Simulation summary

## amorphous In-La oxide (In:La = 5:1)
r²SCAN results
remark: a learned potential made the glass; not checked against measurements
electron effective mass (mean): 0.262 m0
high-frequency dielectric constant: 4.47
density: 6.82 g/cm³